First-principles data

Fm-3m KBr(110) on Pm-3m SrTiO3(110) by r2SCAN+rVV10 with HSE06 band edges => hole barrier from KBr into SrTiO3 0.168 eV, electron barrier from SrTiO3 into KBr 2.35 eV
cubic GeTe(100) deposited on orthorhombic Na3AgO2(110) by r2SCAN+rVV10 with HSE06 band edges => hole barrier from GeTe into Na3AgO2 1.46 eV, electron barrier from Na3AgO2 into GeTe -0.552 eV